Simulation summary

Nb₃W₅ (Im3̄m), under biaxial strain of -1.2% in the (001) plane by HSE → density of states N(E) averaged over approximately EF ± 0.2 eV 0.413 states/eV per atom, strain energy 6.424 meV per atom, average in-plane normal stress (+ tensile, − compressive) -5.324 GPa
Mn₄Pt₅Ni (P4/mmm), pressure: 1.5 GPa by GGA-PBEsol (remark: doubtful) → density of states N(E) averaged over approximately EF ± 0.2 eV 0.910 states/eV per atom, spin polarisation near the Fermi level 23.17 %, largest on-site spin moment 3.649 μ_B
TaSn2S3Se3 (P3m1) by HSE06+D3(BJ) → density of states N(E) averaged over approximately EF ± 0.2 eV 0.185 states/eV per atom
Mg₃VNi₄ (R3̄m) by BEEF-vdW → density of states N(E) averaged over approximately EF ± 0.2 eV 0.805 states/eV per atom
Hf₂Ti₂Ge₃ (C2/m) by SOGGA → density of states N(E) averaged over approximately EF ± 0.2 eV 0.528 states/eV per atom
CuSi (Immm) by optB88-vdW → density of states N(E) averaged over approximately EF ± 0.2 eV 0.259 states/eV per atom, mean Fermi velocity ⟨vF⟩ 8.452 10⁵ m/s
Cu₂GeSTe₂ (Imm2), +0.75% shear deformation between [100] and [010] by HSE → density of states N(E) averaged over approximately EF ± 0.2 eV 0.127 states/eV per atom, strain energy 0.081 meV per atom, shearing stress (τ) 0.146 GPa
ScIr2Ga (Fm-3m) by WC → density of states N(E) averaged over approximately EF ± 0.2 eV 0.108 states/eV per atom
TiNi6Pb (P4/mmm) by rMS-RPBEl → density of states N(E) averaged over approximately EF ± 0.2 eV 0.510 states/eV per atom
Zr₃Ta₃Ir₂ (Pmm2) by r2SCAN+SOC → density of states N(E) averaged over approximately EF ± 0.2 eV 0.722 states/eV per atom
Li2PbPH (Cmcm) by r2SCAN+rVV10 → density of states N(E) averaged over approximately EF ± 0.2 eV 0.075 states/eV per atom
Sr₂CoO₂ClI (I4mm) by LDA → density of states N(E) averaged over approximately EF ± 0.2 eV 0.800 states/eV per atom, spin polarisation near the Fermi level -89.40 %, largest on-site spin moment 2.096 μ_B
RuCu₂ (P3̄m1) by r²SCAN → density of states N(E) averaged over approximately EF ± 0.2 eV 0.794 states/eV per atom, mean Fermi velocity ⟨vF⟩ 4.519 10⁵ m/s
VCu₃ (P4/mmm) by rev-vdW-DF2 → density of states N(E) averaged over approximately EF ± 0.2 eV 0.737 states/eV per atom, mean Fermi velocity ⟨vF⟩ 3.635 10⁵ m/s
Co7Ag (P-6m2), +2.4% uniaxial strain along [11-20] by GGA-PBEsol → density of states N(E) averaged over approximately EF ± 0.2 eV 0.743 states/eV per atom, spin polarisation near the Fermi level -58.85 %, largest on-site spin moment 1.653 μ_B, strain energy 4.003 meV per atom, σ (uniaxial, tension positive) 4.767 GPa
Cd₃Sn₂Se₂Te₃ (C2/m), under biaxial strain of -1.5% in the (001) plane by GGA-PBEsol → density of states N(E) averaged over approximately EF ± 0.2 eV 0.187 states/eV per atom, strain energy 3.263 meV per atom, average in-plane normal stress (+ tensile, − compressive) -1.302 GPa
ThCuPO (P4/nmm) by LAK → density of states N(E) averaged over approximately EF ± 0.2 eV 0.031 states/eV per atom
Ga₂B₃N₃P₂ (I4̄m2) by GGA-PBEsol (remark: doubtful: it relaxed to a cell whose proportions differ from the given one's by over 8%) → density of states N(E) averaged over approximately EF ± 0.2 eV 0.274 states/eV per atom
BaIrGa₂ (P6₃/mmc) by LAK → density of states N(E) averaged over approximately EF ± 0.2 eV 0.693 states/eV per atom
Mn₂S₃ (R3̄c) by GGA-PBEsol → density of states N(E) averaged over approximately EF ± 0.2 eV 0.553 states/eV per atom, largest on-site spin moment 2.128 μ_B
NiSb₂Se₆ (C2/m) by HISS → density of states N(E) averaged over approximately EF ± 0.2 eV 0.317 states/eV per atom
Sr₅LaN₄ (C2/m), (100)-plane biaxial strain: +1%, cell clamped out of plane by vdW-DF-cx (remark: doubtful: the average over energy may be far from the value at the Fermi level itself, and can even change the other way) → density of states N(E) averaged over approximately EF ± 0.2 eV 0.288 states/eV per atom
PoCl₂ (P4/mmm), initial space group P4/mmm by r2SCAN+SOC → density of states N(E) averaged over approximately EF ± 0.2 eV 0.295 states/eV per atom, mean Fermi velocity ⟨vF⟩ 6.498 10⁵ m/s
Cr₃Si (Fm3̄m) by LDA → density of states N(E) averaged over approximately EF ± 0.2 eV 0.865 states/eV per atom, mean Fermi velocity ⟨vF⟩ 3.014 10⁵ m/s, spin polarisation near the Fermi level -1.85 %, modulus of rigidity (Hill average) 95.25 GPa, isotropic Young's modulus in the Voigt–Reuss–Hill (VRH) scheme 254.3 GPa, single-crystal elastic constant C11 328.2 GPa [observed: Cr3Si (Pm-3n): shear modulus = 137 GPa, Young's modulus = 351 GPa]
VNiGa (P63/mmc) by r²SCAN → density of states N(E) averaged over approximately EF ± 0.2 eV 0.950 states/eV per atom
MgLa₃Ru (Pm3̄m), under biaxial strain of +1% in the (001) plane by r²SCAN → density of states N(E) averaged over approximately EF ± 0.2 eV 0.912 states/eV per atom, strain energy 1.628 meV per atom, average in-plane normal stress (+ tensile, − compressive) 0.809 GPa
δ-TiH2 (Fm-3m), +2% uniaxial strain along [110] by LDA → density of states N(E) averaged over approximately EF ± 0.2 eV 0.398 states/eV per atom, strain energy -2.407 meV per atom, σ (uniaxial, tension positive) -0.936 GPa
CaLaGaSn (Amm2) by HSE → density of states N(E) averaged over approximately EF ± 0.2 eV 0.369 states/eV per atom, mean Fermi velocity ⟨vF⟩ 4.007 10⁵ m/s, modulus of rigidity (Hill average) 32.32 GPa, isotropic Young's modulus in the Voigt–Reuss–Hill (VRH) scheme 79.80 GPa, Poisson's ratio (Voigt–Reuss–Hill average) 0.234, polycrystalline P-wave velocity 4.246 km/s
Fe3SnCd2 (P4/mmm), on the lattice of Fe3GaCd2 by TASK → density of states N(E) averaged over approximately EF ± 0.2 eV 0.458 states/eV per atom, spin polarisation near the Fermi level -46.98 %, largest on-site spin moment 3.058 μ_B
Mn3Fe3Pt2Ni2 (P4mm), at 6 GPa by optB88-vdW → density of states N(E) averaged over approximately EF ± 0.2 eV 0.844 states/eV per atom, spin polarisation near the Fermi level -9.44 %, largest on-site spin moment 3.395 μ_B
I (I4/mmm) by LDA → density of states N(E) averaged over approximately EF ± 0.2 eV 0.469 states/eV per atom
TiNbAu₈ (P4/m) by r²SCAN → density of states N(E) averaged over approximately EF ± 0.2 eV 0.533 states/eV per atom, spin polarisation near the Fermi level 59.01 %, largest on-site spin moment 0.812 μ_B